Compound & Symmetry & Case & Functional & Remark & Electron effective mass [m₀] & expt. \\
\hline
C$_9$H$_9$NO$_2$ & P-1 & ε$_{biax}$ = -1.2% in the (001) plane & r2SCAN+D3(BJ) & doubtful & 1.43 & - \\
sulfur & C2/c & under biaxial strain of +1.5% in the (100) plane, other dimensions fixed & rev-vdW-DF2 & - & 0.72 & - \\
MgCd$_2$HgS$_4$ & I-42m & uniaxially strained by +1.6% along [100] & revTPSS & - & 0.16 & - \\
Cs$_2$LiNF$_6$ & Fm-3m & P = 6 GPa & DFT (PBEsol) & - & 1.81 & - \\
Pb$_6$H$_{18}$F$_2$N$_2$Pd & C2/m & - & r2SCAN+rVV10+SOC & - & 0.54 & - \\
Cs$_3$SbF$_6$ & R3 & - & HSE06 hybrid DFT & doubtful & 1.41 & - \\
Fr$_3$KBr$_4$ & Cmmm & uniaxially strained by -1.5% along [010] & DFT (PBEsol) & - & 0.33 & - \\
Zr$_3$TiO$_8$ & P-43m & ε$_{biax}$ = -1.2% in the (001) plane & DFT (PBEsol) & doubtful & 2.01 & - \\
C$_{10}$Br$_8$N$_2$ & P2$_1$/c & - & r2SCAN+D3(BJ) & doubtful & 2.61 & - \\
SrCu$_2$O$_2$ & I4$_1$/amd & ε$_{biax}$ = -2% in the (100) plane & r2SCAN meta-GGA & - & 0.35 & - \\
Hf$_3$ZrS$_8$ & R-3m & - & r2SCAN+D3(BJ) & - & 0.47 & - \\
monoclinic arsenic telluride & - & uniaxially strained by +3% along [001] & rev-vdW-DF2 & doubtful: the gap is so narrow that the bands may be inverted & 0.17 & unstrained As2Te3 (C2/m): electron mass = 0.36 m_e (300 K) \\